## monoclinic Ba2Hf3Se8 (space group C2/m)
r2SCAN+rVV10 results
B_0: 46 GPa

## tetragonal InIr8 (space group I4/mmm)
r2SCAN meta-GGA results
plasma frequency: 4.26 eV
rms electron group velocity at E_F: 3.00 ×10⁵ m/s
ρ_0λ product: 8.95 ×10⁻¹⁶ Ω m²
ω_p,min: 3.84 eV
maximum plasma frequency: 4.99 eV
figure of merit ρλ along the optimal transport axis: 6.78 ×10⁻¹⁶ Ω m²

## tetragonal BaKNpO4 (space group I4mm)
HSE06 hybrid DFT results
theoretical band-gap energy: 2.60 eV

## triclinic C12H20N10O6Zn (space group P-1)
r2SCAN+rVV10 results
V_zz(Zn): -4.10 ×10²¹ V/m²
Zn quadrupolar asymmetry parameter η_Q: 0.19
magnitude of the Zn quadrupole coupling constant: 12.1 MHz
frequency of the uppermost Zn NQR line: 3.60 MHz